With r2SCAN shifted to the HSE06 gap, we obtain for LiCaVO4 in Cmcm, orthorhombic a real part of the refractive index for E ∥ a at 589 nm of 1.88, a refractive index at 589 nm for light polarized along b of 1.94 and a refractive index along the c axis at 589 nm of 1.96.